crystal & case & method & remark & log10 of the rate constant for desorption in s⁻¹ at 200 °C & log10 of the rate constant for desorption in s⁻¹ at 300 °C & log10 of the rate constant for desorption in s⁻¹ at 400 °C \\
\hline
Al(C$_2$H$_5$)Cl$_2$ adsorbed on the Al/Cu-terminated (001) surface of η2-CuAl, indexed with b < c < a & - & detailed balance with unit sticking on RPBE//rev-vdW-DF2 & the same calculation in rev-vdW-DF2 missed its lab check on binding energies & 5.4 & 7.5 & 9.0 \\
Ni(iPr-amd)2 adsorbed on Ni/Si-terminated NiSi(010) (axes b < a < c) & iPr-amd: N,N'-diisopropylacetamidinate & detailed balance with unit sticking on r²SCAN+rVV10//rev-vdW-DF2 & the same calculation in rev-vdW-DF2 missed its lab check on binding energies; the surface itself rearranges & -21.3 & -13.7 & -8.5 \\
Al(EtCp)Cl2 adsorbed on Al/Ru-terminated RuAl(110) & - & detailed balance with unit sticking on RPBE//rev-vdW-DF2 & the same calculation in rev-vdW-DF2 missed its lab check on binding energies; an adsorbate's ring lies on the surface, and has nearly left its metal & 7.1 & 9.3 & 10.7 \\
AlCl adsorbed on Al-terminated D023-ZrAl3(110) & - & detailed balance with unit sticking on r²SCAN+rVV10//rev-vdW-DF2 & the same calculation in rev-vdW-DF2 missed its lab check on binding energies; some starts fell apart, so it may be short-lived & -8.6 & -4.4 & -1.5 \\
Hhfac adsorbed on Rh(100) & Hhfac: hexafluoroacetylacetone (enol) & detailed balance with unit sticking on r²SCAN+rVV10//rev-vdW-DF2 & the same calculation in rev-vdW-DF2 missed its lab check on binding energies & -13.1 & -7.5 & -3.6 \\
Al(N(CH3)2)2(iPr-amd) adsorbed on Al-terminated Ni2Al3(10-11) & iPr-amd: N,N'-diisopropylacetamidinate & detailed balance with unit sticking on optB88-vdW//rev-vdW-DF2 & the same calculation in rev-vdW-DF2 missed its lab check on binding energies & -4.1 & 0.5 & 3.7 \\
MeCpH adsorbed on Si-terminated HfSi(210) (axes b < c < a) & MeCpH: 1-methylcyclopentadiene & detailed balance with unit sticking on rev-vdW-DF2 & this method missed its lab check on binding energies & 5.5 & 7.7 & 9.2 \\
CH$_3$/Ir(100) & - & detailed balance with unit sticking on rev-vdW-DF2 & this method missed its lab check on binding energies & -7.7 & -3.5 & -0.5 \\